{"formula": "Sc₅Ge₃", "sg": "P6₃/mcm", "case": "Hf incorporated on the Sc sublattice (Hf_Sc) (8-fold site), 1 in every 20 substituted", "xc": "optB88-vdW", "remark": "doubtful: it includes the strain energy of another functional's geometry", "substitution energy [eV]": 0.52}
{"formula": "GeSi₅C₅Sn", "sg": "Pm", "case": "P incorporated on the Sn sublattice (P_Sn), 1 in every 4 substituted", "xc": "PET-OMat-S (machine-learned potential)", "substitution energy [eV]": -0.87}
{"formula": "La5Zn2Sn", "sg": "I4/mcm", "case": "In substituting for Zn, 1 in 8", "xc": "WC", "remark": "doubtful: it includes the strain energy of another functional's geometry", "substitution energy [eV]": -0.49}
{"formula": "Dy₂Ba₃O₅Cl₂", "sg": "Fmmm", "case": "Sr incorporated on the Dy sublattice (Sr_Dy), 1 in every 4 substituted", "xc": "SevenNet-l3i5 (machine-learned potential)", "substitution energy [eV]": 4.45}